Computed values

formula	symmetry	theory	V/N [Å3/atom]
monoclinic intermetallic Ca3PdZn	P21/m	DFT (r2SCAN)	27.4
cubic manganese chromium silicide Mn2CrSi	Fm-3m	DFT (r2SCAN)	13.5